Computed values

r2SCAN predicts that KLaHf2Te2O12 in Pc has a density ρ of 6.70 g/cm3 and a cohesive energy of the solid of 5.63 eV atom⁻¹.